V_Ge near the SiO₂/Si₀.₅Ge₀.₅(001) interface with Si₀.₅Ge₀.₅ coherently strained to Si, depth in Si₀.₅Ge₀.₅ = 6.2 Å relative to interface 2, first-shell neighbours 2×Ge, 2×Si; DFT-r2SCAN (remark: one site in one model; one charge is only metastable; a nearby site is lower; a lower state of another sort isn't counted; not converged with the cell's size; the same calculation in HSE06 missed its lab check); transition level above valence band of Si0.5Ge0.5 (-2/-3) 0.98 eV